{"formula": "aminated m-HfO2(001) (3.8 μ-NH2 and 3.8 μ-OH per nm²)", "case": "reaction C4H9S* + H* → BuSH at a full inhibitor layer of butanethiol (bound by BuSH + NH2* → C4H9S* + NH3; 3.8 per nm²), A = 1.06 nm² per cell", "xc": "transition-state theory on rev-vdW-DF2//r²SCAN+rVV10", "remark": "r2SCAN+rVV10 missed its lab check on layers' densities and losses; the slab has a lower form", "Arrhenius activation energy of desorption of the gaseous product (250 °C) [eV]": 0.97, "log10 of the rate constant of desorption of the gaseous product in s⁻¹ (250 °C)": 8.5}
{"formula": "bare W(110)", "case": "reaction CH3S* + H2O → MeSH + OH* at a full inhibitor layer of methanethiol (bound by MeSH → CH3S* + ½ H2; 8.1 per nm²), 1.48 nm² cell", "xc": "rev-vdW-DF2//r²SCAN+rVV10", "remark": "r2SCAN+rVV10 missed its lab check on layers' densities and losses; a higher saddle may lie on the way; other bonds change too", "activation barrier (from the adsorbed state) [eV]": 1.51, "transition-state energy (relative to the separated reactants) [eV]": 1.27}
{"formula": "clean copper (111) surface", "case": "reaction SiC4H11* → C4H9* + SiH* + H* at a full inhibitor layer of butylsilane (bound by SiH3(nBu) → SiC4H11* + ½ H2; 6.1 per nm²), A = 1.48 nm² per cell", "xc": "rev-vdW-DF2//r²SCAN+rVV10", "remark": "r2SCAN+rVV10 missed its lab check on layers' densities and losses; other bonds change too; the products may lie far above their lowest places", "reaction energy (to the adsorbed products) [eV]": 1.49}
{"formula": "amorphous SiO2 film surface with an areal OH density of 4.1/nm²", "case": "reaction O-[C3H9Si]* + NiCp2 → O-Ni(C5H5)* + [C3H9Si]C5H5 (NiCp2 = bis(cyclopentadienyl)nickel) at a full inhibitor layer of (dimethylamino)trimethylsilane (bound by SiMe3(NMe2) + H* → SiC3H9* + C2H7N; 2.8 per nm²), less one molecule per cell,, A = 1.45 nm² per cell", "xc": "ωB97M-V//r²SCAN+rVV10", "remark": "not checked against measurements; a higher saddle may lie on the way; an unconfirmed saddle; one patch of a glass that a learned potential made; the slab has a lower form", "transition-state energy (relative to the separated reactants) [eV]": 2.65, "activation barrier (from the adsorbed state) [eV]": 3.42}
{"formula": "TiN(111) + 1 ML O (next-layer N sites) + 1/3 ML H (on O)", "case": "(1,3-cyclohexadiene)(p-cymene)ruthenium adsorbed, A = 0.93 nm² per cell", "xc": "r²SCAN+rVV10", "remark": "not checked against measurements; crowded by its periodic images", "molecular adsorption energy (negative if bound) [eV]": -1.36}
{"formula": "bare Ru(0001)", "case": "AlCl3 adsorbed on a full inhibitor layer of (dimethylamino)trimethylsilane (bound by SiMe3(NMe2) → SiC5H14N* + ½ H2; 1.9 per nm²), 1.57 nm² cell", "xc": "transition-state theory on r²SCAN+rVV10", "remark": "not checked against measurements; the inhibitors move aside, over an unknown barrier; with estimated vibrations", "log10 of the prefactor of molecular desorption in s⁻¹ (250 °C)": 17.1}
{"formula": "amorphous Si3N4 with 4.3 NH2 and 4.3 NH per nm²", "case": "reaction C8H18O3P* + H* → C8H18 + HO3P* at a full inhibitor layer of octylphosphonic acid (bound by OctPO3H2 + NH2* → PC8H18O3* + NH3; 4.3 per nm²), 1.16 nm² cell", "xc": "transition-state theory on HSE06-D3(BJ)//r²SCAN+rVV10", "remark": "r2SCAN+rVV10 missed its lab check on layers' densities and losses; its edge-sharing tetrahedra may be unusually reactive; one patch of a glass that a learned potential made; other bonds change too; the slab has a lower form", "log10 of the reverse rate constant in s⁻¹ (250 °C)": 10.7}
{"formula": "amorphous MoO3 surface bearing 4.1 OH groups per square nanometer, a model of the native oxide on Mo metal", "case": "bis(ethylcyclopentadienyl)ruthenium adsorbed on a full inhibitor layer of 3-hexyne (bound by hexyne + H* → C6H11*; 2.7 per nm²), A = 1.46 nm² per cell", "xc": "r²SCAN+rVV10", "remark": "not checked against measurements; one patch of a glass that a learned potential made", "molecular adsorption energy (negative if bound) [eV]": -0.68}
{"formula": "hydroxylated monoclinic ZrO2(-111), with 4.5 bridging OH per nm², carrying the product of Ru(chd)(CO)3 → Ru(chd)(CO)2* + CO", "case": "reaction Ru(chd)(CO)2* + H2 → RuH(CO)2(chd·H)*, A = 1.33 nm² per cell", "xc": "r²SCAN+rVV10", "remark": "other bonds change too; the path runs on past a lower product; the reference surface relaxed to a lower form", "length of the new H-C bond in the product [Å]": 1.18, "length of the new Ru-H bond in the product [Å]": 1.58}
{"formula": "amorphous Al2O3 film surface with an areal OH density of 7.2/nm²", "case": "reaction O-[C5H10F3Si]* + MoO2Cl2 → O-MoO2Cl* + [C5H10F3Si]Cl at a full inhibitor layer of (dimethylamino)dimethyl(3,3,3-trifluoropropyl)silane (bound by SiMe2(C2H4CF3)(NMe2) + H* → SiC5H10F3* + C2H7N; 1.8 per nm²), less one molecule per cell,, A = 1.11 nm², P = 10 Pa", "xc": "transition-state theory on HSE06-D3(BJ)//r²SCAN+rVV10", "remark": "not checked against measurements; one patch of a glass that a learned potential made; the slab has a lower form; with estimated vibrations", "log10 of the rate constant of the reaction from the adsorbed state in s⁻¹ (400 °C)": 0.6}
{"formula": "amorphous RuO2 film on Ru(0001) bearing 3.8 OH/nm² (model of the native oxide on Ru)", "case": "tetrakis(dimethylamido)hafnium adsorbed on a full inhibitor layer of pyridine (bound by pyridine → pyridine*; 1.9 per nm²), less one molecule per cell,, A = 1.57 nm², P = 10 Pa", "xc": "transition-state theory on rev-vdW-DF2//r²SCAN+rVV10", "remark": "not checked against measurements; its electronic state is in doubt; one patch of a glass that a learned potential made; with estimated vibrations", "log10 of the equilibrium fractional coverage by the intact molecule, ignoring reactions (250 °C)": -2.9}